First-principles data

When ordered PbSnSe₀.₅S₀.₅Te (P2/m, No. 10) is calculated with PET-OMat-S (machine-learned potential), the bulk modulus B0 is 43 GPa.
We ran DFT (r2SCAN) on VNbMg₄As₆ (Cm, No. 8) and found that its mean distance d_avg of the 4 nearest atoms from the Nb site is 2.504 Å.
We ran DFT (PBEsol) on Mo5Pt3 (Cmmm) and found that its Debye temperature derived from elastic moduli is 414.7 K.
We ran HISS on W2Nb2CN3 (Amm2) (on the lattice of Ta2Nb2CN3) and found that its DOS near EF (about ±0.2 eV) is 0.197 states/eV per atom.